First-principles data

According to r2SCAN meta-GGA, bulk AlAs (F-43m) in which Se substitutes for 6.25% of the As (N_Se = 1.4×10²¹ cm⁻³) (periodic dopants in charge state q = 0, undoped lattice parameters from r2SCAN, w/o SOC) (remark: not checked against measurements) has a theoretical E_g (undoped host) of 1.807 eV.

According to HSE06 on r2SCAN geometries, BP (F-43m) with Mg on 6.25% of the B sites (2.7×10²¹ cm⁻³) (periodic array of neutral dopants, at the undoped r2SCAN lattice, no spin-orbit coupling) (remark: not checked against measurements) has a theoretical E_g (undoped host) of 1.962 eV.

According to TASK on r2SCAN geometries, bulk GaP (F-43m) in which 3.12% of the gallium sites are occupied by beryllium (impurity density 7.7×10²⁰ cm⁻³) (periodic dopants in charge state q = 0, undoped lattice parameters from r2SCAN, w/o SOC) (remark: not checked against measurements) has a theoretical E_g (undoped host) of 2.371 eV.

According to LAK on r2SCAN geometries, GaSb (F-43m) with Ge on 1.56% of the Ga sites (2.7×10²⁰ cm⁻³) (periodic array of neutral dopants, at the undoped r2SCAN+rVV10 lattice, no spin-orbit coupling) (remark: not checked against measurements) has a theoretical E_g (undoped host) of 0.761 eV.

According to TASK on r2SCAN geometries, bulk BP (F-43m) in which Si substitutes for 6.25% of the P (N_Si = 2.7×10²¹ cm⁻³) (periodic dopants in charge state q = 0, undoped lattice parameters from r2SCAN, w/o SOC) (remark: not checked against measurements) has a theoretical E_g (undoped host) of 1.479 eV.

At the HSE06 on r2SCAN geometries level, P63mc 4H-SiC with 2.78% Tl occupancy of the Si sublattice (1.3×10²¹ cm⁻³) (r2SCAN cell dimensions of the dopant-free crystal, periodic neutral dopants, h site 4-fold coordinated by C, local point group 3m, spin-orbit effects excluded) (remark: not checked against measurements) shows a theoretical E_g (undoped host) of 3.137 eV.

At the r2SCAN meta-GGA level, rutile GeO2 (P42/mnm) with F on 3.12% of the O sites (2.2×10²¹ cm⁻³) (periodic array of neutral dopants, at the undoped r2SCAN lattice, no spin-orbit coupling) (remark: not checked against measurements) shows a theoretical E_g (undoped host) of 2.453 eV.

According to LAK on r2SCAN geometries, SnO2 (P42/mnm) with Mn on 4.17% of the Sn sites (1.1×10²¹ cm⁻³) (periodic array of neutral dopants, at the undoped r2SCAN lattice, no spin-orbit coupling) (remark: not checked against measurements) has a theoretical E_g (undoped host) of 2.197 eV and a theoretical gap between occupied and unoccupied bands of the doped supercell at the sampled k-points of 2.147 eV.

At the r2SCAN meta-GGA level, bulk CdTe (F-43m) in which 1.56% of the tellurium sites are occupied by nitrogen (impurity density 2.3×10²⁰ cm⁻³) (neutral dopants in a periodic supercell, lattice constants fixed at the undoped r2SCAN+rVV10 values, without SOC) (remark: not checked against measurements) shows a theoretical E_g (undoped host) of 1.211 eV.

According to HSE06 on r2SCAN geometries, 4H-SiC (P63mc) with Se on 1.56% of the Si sites (7.6×10²⁰ cm⁻³) (periodic array of neutral dopants, site beside 4 C (quasi-cubic), at the undoped r2SCAN lattice, site symmetry 3m, no spin-orbit coupling) (remark: not checked against measurements) has a theoretical E_g (undoped host) of 3.136 eV.

According to r2SCAN meta-GGA, bulk BAs (F-43m) in which Si substitutes for 3.12% of the B (N_Si = 1.1×10²¹ cm⁻³) (periodic dopants in charge state q = 0, undoped lattice parameters from r2SCAN, w/o SOC) (remark: not checked against measurements) has a theoretical E_g (undoped host) of 1.364 eV.

According to r2SCAN meta-GGA, cubic SrTiO3 (Pm-3m) with Hf/(Hf+Ti) = 6.25% (1.0×10²¹ cm⁻³) (periodic dopants in charge state q = 0, undoped lattice parameters from r2SCAN, w/o SOC) (remark: not checked against measurements) has a theoretical E_g (undoped host) of 2.279 eV.

According to TASK on r2SCAN geometries, bulk AlP (F-43m) in which S substitutes for 6.25% of the P (N_S = 1.5×10²¹ cm⁻³) (periodic dopants in charge state q = 0, undoped lattice parameters from r2SCAN, w/o SOC) (remark: not checked against measurements) has a theoretical E_g (undoped host) of 2.491 eV.

At the r2SCAN meta-GGA level, bulk SiGe (F-43m) in which 3.12% of the germanium sites are occupied by sulfur (impurity density 7.3×10²⁰ cm⁻³) (ordered alloy host, periodically repeated neutral impurities of -43m point symmetry, r2SCAN lattice of the dopant-free host, spin-orbit coupling not included) (remark: not checked against measurements) shows a theoretical E_g (undoped host) of 0.774 eV.

According to LAK on r2SCAN geometries, bulk GaAs (F-43m) in which 1.56% of the gallium sites are occupied by mercury (impurity density 3.4×10²⁰ cm⁻³) (periodic dopants in charge state q = 0, undoped lattice parameters from r2SCAN, w/o SOC) (remark: not checked against measurements) has a theoretical E_g (undoped host) of 1.416 eV.

According to LAK on r2SCAN+rVV10 geometries, 2H-WSe2 (P63/mmc) with a substitutional O_Se density of 6.7×10²⁰ cm⁻³ (2.08% of the Se sublattice) (bulk layered material, ordered neutral dopants, lattice constants fixed at pristine r2SCAN+rVV10 values, SOC neglected) (remark: not checked against measurements) has a theoretical E_g (undoped host) of 1.201 eV and a theoretical gap between occupied and unoccupied bands of the doped supercell at the sampled k-points of 1.184 eV.